r2SCAN with spin–orbit coupling gives Ca(SH)2 in P-3m1, no. 164 a magnitude of the valence-band spin splitting of 0.00 meV, a linear-in-k valence-band spin-splitting parameter of 0.00 eV Å, a spin-orbit-induced spin splitting in the conduction band of 0.00 meV and a spin-splitting coefficient αCB of 0.00 eV Å. r2SCAN with spin–orbit coupling gives Zn5In2Te8 in I-4m2, no. 119 a magnitude of the valence-band spin splitting of 0.00 meV, a linear-in-k valence-band spin-splitting parameter of 0.12 eV Å and a spin-orbit-induced spin splitting in the conduction band of 0.00 meV. r2SCAN with spin–orbit coupling gives Ca2ZrS4 in Pbam, no. 55 a magnitude of the valence-band spin splitting of 0.00 meV, a linear-in-k valence-band spin-splitting parameter of 0.00 eV Å, a spin-orbit-induced spin splitting in the conduction band of 0.00 meV and a spin-splitting coefficient αCB of 0.00 eV Å. r2SCAN with spin–orbit coupling gives K4Ba2GeP4 in Cc a magnitude of the valence-band spin splitting of 7 meV, a linear-in-k valence-band spin-splitting parameter of 0.12 eV Å and a spin-orbit-induced spin splitting in the conduction band of 0.00 meV. r2SCAN with spin–orbit coupling gives Sc3TaO7 in C2221, no. 20 a magnitude of the valence-band spin splitting of 0.00 meV, a spin-orbit-induced spin splitting in the conduction band of 12 meV and a spin-splitting coefficient αCB of 0.17 eV Å. r2SCAN with spin–orbit coupling predicts that RbAgAl2Cl8 in P-3, no. 147 has a magnitude of the valence-band spin splitting of 0.00 meV, a linear-in-k valence-band spin-splitting parameter of 0.00 eV Å, a spin-orbit-induced spin splitting in the conduction band of 0.00 meV and a spin-splitting coefficient αCB of 0.00 eV Å. r2SCAN with spin–orbit coupling gives NaOCN in R3m, no. 160 a magnitude of the valence-band spin splitting of 0.00 meV and a spin-orbit-induced spin splitting in the conduction band of 0.00 meV. r2SCAN with spin–orbit coupling gives Tl2MgHfO6 in R3, no. 146 a magnitude of the valence-band spin splitting of 19 meV, a linear-in-k valence-band spin-splitting parameter of 0.13 eV Å, a spin-orbit-induced spin splitting in the conduction band of 0.00 meV and a spin-splitting coefficient αCB of 0.09 eV Å. r2SCAN with spin–orbit coupling predicts that Al2C in P63/mmc, no. 194 has a magnitude of the valence-band spin splitting of 0.00 meV, a linear-in-k valence-band spin-splitting parameter of 0.00 eV Å, a spin-orbit-induced spin splitting in the conduction band of 0.00 meV and a spin-splitting coefficient αCB of 0.00 eV Å. r2SCAN with spin–orbit coupling gives TlGaSiO4 in P63, no. 173 a magnitude of the valence-band spin splitting of 2 meV, a spin-orbit-induced spin splitting in the conduction band of 0.00 meV and a spin-splitting coefficient αCB of 0.06 eV Å. r2SCAN with spin–orbit coupling gives LiMg2AtO6 in R3, no. 146 a magnitude of the valence-band spin splitting of 1 meV and a spin-orbit-induced spin splitting in the conduction band of 0.00 meV. r2SCAN with spin–orbit coupling gives Ba4ZnTiTa2O12 in P4/mmm a magnitude of the valence-band spin splitting of 0.00 meV, a linear-in-k valence-band spin-splitting parameter of 0.00 eV Å, a spin-orbit-induced spin splitting in the conduction band of 0.00 meV and a spin-splitting coefficient αCB of 0.00 eV Å. r2SCAN with spin–orbit coupling gives TlAgMgSe2 in Cmme, no. 67 a magnitude of the valence-band spin splitting of 0.00 meV, a linear-in-k valence-band spin-splitting parameter of 0.00 eV Å, a spin-orbit-induced spin splitting in the conduction band of 0.00 meV and a spin-splitting coefficient αCB of 0.00 eV Å. r2SCAN with spin–orbit coupling gives LiGeSe2 in P-1, no. 2 a magnitude of the valence-band spin splitting of 0.00 meV, a linear-in-k valence-band spin-splitting parameter of 0.00 eV Å, a spin-orbit-induced spin splitting in the conduction band of 0.00 meV and a spin-splitting coefficient αCB of 0.00 eV Å. r2SCAN with spin–orbit coupling gives YAcW2N6 in C2/c, no. 15 a magnitude of the valence-band spin splitting of 0.00 meV, a linear-in-k valence-band spin-splitting parameter of 0.00 eV Å, a spin-orbit-induced spin splitting in the conduction band of 0.00 meV and a spin-splitting coefficient αCB of 0.00 eV Å. r2SCAN with spin–orbit coupling gives CsTlAg2I4 in I222, no. 23 a magnitude of the valence-band spin splitting of 8 meV, a linear-in-k valence-band spin-splitting parameter of 0.25 eV Å, a spin-orbit-induced spin splitting in the conduction band of 16 meV and a spin-splitting coefficient αCB of 0.11 eV Å. r2SCAN with spin–orbit coupling predicts that Cs2Mg2Po3 in C2/m, no. 12 has a magnitude of the valence-band spin splitting of 0.00 meV, a linear-in-k valence-band spin-splitting parameter of 0.00 eV Å, a spin-orbit-induced spin splitting in the conduction band of 0.00 meV and a spin-splitting coefficient αCB of 0.00 eV Å. r2SCAN with spin–orbit coupling predicts that C15H7N3S2 in P21/m, no. 11 has a magnitude of the valence-band spin splitting of 0.00 meV, a linear-in-k valence-band spin-splitting parameter of 0.00 eV Å, a spin-orbit-induced spin splitting in the conduction band of 0.00 meV and a spin-splitting coefficient αCB of 0.00 eV Å. r2SCAN with spin–orbit coupling predicts that Cs2H2F in C2/m, no. 12 has a magnitude of the valence-band spin splitting of 0.00 meV, a linear-in-k valence-band spin-splitting parameter of 0.00 eV Å, a spin-orbit-induced spin splitting in the conduction band of 0.00 meV and a spin-splitting coefficient αCB of 0.00 eV Å. r2SCAN with spin–orbit coupling predicts that C12H17BrO2 in P-1, no. 2 has a magnitude of the valence-band spin splitting of 0.00 meV, a linear-in-k valence-band spin-splitting parameter of 0.00 eV Å, a spin-orbit-induced spin splitting in the conduction band of 0.00 meV and a spin-splitting coefficient αCB of 0.00 eV Å. r2SCAN with spin–orbit coupling predicts that CsNaTiS3 in C2/c, no. 15 has a magnitude of the valence-band spin splitting of 0.00 meV, a linear-in-k valence-band spin-splitting parameter of 0.00 eV Å, a spin-orbit-induced spin splitting in the conduction band of 0.00 meV and a spin-splitting coefficient αCB of 0.00 eV Å. r2SCAN with spin–orbit coupling predicts that Na5ReN4 in Pmmn, no. 59 has a magnitude of the valence-band spin splitting of 0.00 meV, a linear-in-k valence-band spin-splitting parameter of 0.00 eV Å, a spin-orbit-induced spin splitting in the conduction band of 0.00 meV and a spin-splitting coefficient αCB of 0.00 eV Å. r2SCAN with spin–orbit coupling predicts that C26H28N4O10 in P-1 has a magnitude of the valence-band spin splitting of 0.00 meV, a linear-in-k valence-band spin-splitting parameter of 0.00 eV Å, a spin-orbit-induced spin splitting in the conduction band of 0.00 meV and a spin-splitting coefficient αCB of 0.00 eV Å. r2SCAN with spin–orbit coupling gives Cs3TlSe3 in C2/m, no. 12 a magnitude of the valence-band spin splitting of 0.00 meV, a linear-in-k valence-band spin-splitting parameter of 0.00 eV Å, a spin-orbit-induced spin splitting in the conduction band of 0.00 meV and a spin-splitting coefficient αCB of 0.00 eV Å.